## AlH(N(CH3)2)2 adsorbed on Al-terminated Al3Ti(110)
rev-vdW-DF2 results
zero-point energy change on adsorption (ΔZPE): 0.05 eV
net Bader charge of the adsorbate: -1.26 e
adsorption-induced work function shift Δφ for a surface area of 1.4 nm² per adsorbate: -0.77 eV
wavenumber of the stiffest harmonic adsorbate mode: 3015 cm^-1

## the Σ3 (55-1)/(117)[1-10] asymmetric tilt grain boundary in diamond-cubic Ge
r2SCAN meta-GGA results
remark: not checked against measurements; may depend on the cell's size
Griffith work of fracture to the crystal's plain, relaxed surfaces: 2.17 J/m2

## amorphous SiO2 with 4.1 OH per nm², reaction [C8H17O3P]H* + RuO4 → [C8H17O3P]ORuO2(OH)* at a full inhibitor layer of octylphosphonic acid (bound by OctPO3H2 + OH* → PC8H18O3* + H2O; 4.1 per nm²), less one molecule per cell,, 1.45 nm² cell
HSE06-D3(BJ)//r2SCAN+rVV10 results
remark: not checked against measurements; one patch of a glass that a learned potential made; the reference layer relaxed to a lower form; the slab has a lower form
reaction energy to the adsorbed products, relative to the separated reactants: -1.82 eV

## dissociative ionization of gaseous BH2F into BH2 + F⁺ + 2 e⁻ by electron impact
r2SCAN-D4//ωB97X-D3(BJ) results
remark: not checked against measurements
reaction threshold energy from thermochemistry at 0 K: 24.64 eV

## amorphous In-Ga-Zn oxide (In:Ga:Zn = 3:1:2), H atom (of a hydroxyl; nearest O at 0.981 and 1.80 Å; its O has In at 2.12 Å (which has 5 O), In at 2.14 Å (5 O)) at interstitial H (charge +1; as a hydroxyl; nearest metals In at 2.6 Å, In at 2.7 Å, In at 2.7 Å, Zn at 2.9 Å and Ga at 3.0 Å)
r2SCAN meta-GGA results
remark: such values missed their lab check, which had only other elements; a learned potential made the glass; the structure isn't a minimum in HSE06
²H quadrupolar coupling constant (C_Q): 0.241 MHz
asymmetry η_Q of the quadrupole coupling tensor: 0.08

## Ta (Im-3m), In substitutional
PBEsol + defect scattering theory results
residual resistivity per atomic percent in the dilute limit: 5.83 μΩ cm per at.%

## I scission step SiIOC(CH3)(CHC(CH3)(O))* → SiOC(CH3)(CHC(CH3)(O))* + I* on the Co/Si termination of CoSi(100)
r2SCAN+rVV10//rev-vdW-DF2 results
remark: not checked against measurements; close to its periodic image, so may depend on the cell's size; the slab's lower magnetic state isn't used
surface reaction energy ΔE, each adsorbate in its own cell: 0.37 eV

## wurtzite OZn, Ni incorporated on the Zn sublattice, charge +1, spin 3/2, about C3v symmetry, nucleus: O with 4 Zn at 1.96 to 1.98 Å, 4.94 Å from the atom with the most spin, mean of 3 alike
HSE06 hybrid DFT results
¹⁷O HFC principal value A_ii (lowest in magnitude): -0.10 MHz
principal component of A(¹⁷O) with the second-largest magnitude: -0.11 MHz
¹⁷O HFC principal value A_ii (greatest in magnitude): -1.04 MHz
core contribution to the ¹⁷O Fermi contact term: 0.19 MHz

## bare Mo(110), reaction Hf(NMe2)4 → C8H23HfN4* + H* (by C-H scission; Hf(NMe2)4 = tetrakis(dimethylamido)hafnium) at a full inhibitor layer of pyridine (bound by pyridine → C5H4N* + ½ H2; 4.6 per nm²), less one molecule per cell,, 1.54 nm² cell, gas at 10 Pa
transition-state theory on optB88-vdW//r2SCAN+rVV10 results
remark: not checked against measurements; assumes that the H is carried off; with estimated vibrations
log₁₀ of the net reaction rate per surface site (s⁻¹) at 150 °C, side reactions ignored: -6.3
log₁₀ of the net reaction rate per surface site (s⁻¹) at 250 °C, side reactions ignored: -6.3
log₁₀ of the net reaction rate per surface site (s⁻¹) at 350 °C, side reactions ignored: -6.3

## amorphous In-Ga-Zn oxide (In:Ga:Zn = 2:1:1), O atom (neighbours Ga at 1.89 Å (which has 3 O), Zn at 1.98 Å (4 O), In at 2.09 Å (5 O); 2.6 Å from the defect) at an O vacancy (charge 0; the missing O was bonded to 2 In and 1 Ga; nearest metals Ga at 1.6 Å, In at 1.7 Å, In at 2.2 Å, Zn at 3.8 Å and In at 3.9 Å)
r2SCAN meta-GGA results
remark: not checked against measurements; a learned potential made the glass; with the core hole its sign may differ
initial-state ΔBE(O 1s) vs. the O mean in the defect-free film: 0.28 eV
O 1s binding energy shift without final-state effects, relative to the same atom in the absence of the defect: 0.41 eV

## H-transfer step from adsorbed Rh(C2H5)F5 to the Rh(111) surface, Rh(C2H5)F5* → Rh(C2H4)F5* + H*
RPBE//rev-vdW-DF2 results
remark: this method puts whole depositions too far uphill
surface reaction energy ΔE, each adsorbate in its own cell: -0.18 eV

## LuRu2Si2 (I4/mmm), r2SCAN lattice parameters and atomic positions
r2SCAN + SOC results
G/A (ballistic) across (001): 0.664 ×10¹⁵ S/m²
G/A (ballistic) across (100): 0.529 ×10¹⁵ S/m²
G/A (ballistic) across (110): 0.498 ×10¹⁵ S/m²
G/A (ballistic) across (101): 0.557 ×10¹⁵ S/m²
G/A (ballistic) across (111): 0.503 ×10¹⁵ S/m²

## nitrogen incorporated in place of oxygen in a low-density amorphous InGaZnO4 network (mass density 5.24 g/cm³), charge +1, as N bonded to an O, with O bonded to In at 2.13 Å, In at 2.23 Å, and N bonded to Ga at 1.90 Å, In at 2.19 Å, In at 2.21 Å
r2SCAN meta-GGA results
remark: a learned potential made the glass
O-N bond length: 1.554 Å
highest harmonic vibrational frequency of the defect atoms (host fixed): 781 cm^-1
AIM charge q(O) of that atom: -0.88 e
AIM charge q(N) of that atom: -0.95 e

## diamond cubic Si (Fd-3m), Nb substitutional, charge 0, spin 1/2, about D2d symmetry, nucleus: Si with 4 Si at 2.35 to 2.36 Å, 3.84 Å from the atom with the most spin, mean of 4 alike
HSE06 hybrid DFT results
remark: the isotropic part lacks core polarization
²⁹Si HFC A_xx (principal value of smallest magnitude): -1.20 MHz
²⁹Si principal hyperfine coupling constant (intermediate in magnitude): -1.64 MHz
largest-magnitude principal value of the ²⁹Si hyperfine tensor: -1.65 MHz

## polar orthorhombic (Pca21) ZrO2 with Ca on 9.38% of the cation sites and compensating vacancies on 4.69% of the O sites, stress-free, one quasi-random Zr29Ca3O61 cell
HSE06 hybrid DFT results
remark: not checked against measurements; the polar phase is strongly distorted; uncertain, as one strain is very soft
polycrystalline bulk modulus in the Hill approximation: 159 GPa
G_VRH: 70 GPa

## indium zinc oxide (amorphous, 1 In per 1 Zn), O atom (neighbours Zn at 1.91 Å (which has 3 O), In at 2.24 Å (6 O), In at 2.26 Å (5 O), In at 2.43 Å (4 O); 2.39 Å from the defect) at an O vacancy (charge +1; the missing O was bonded to 1 In and 2 Zn; nearest metals Zn at 1.8 Å, In at 2.0 Å, Zn at 2.3 Å, Zn at 3.4 Å and Zn at 3.5 Å)
r2SCAN meta-GGA results
remark: a learned potential made the glass; this form is never the stable one in HSE06
integrated s spin density within the atom's PAW sphere: 0.006 electrons
α minus β p-electron population in the atom's PAW sphere: 0.058 electrons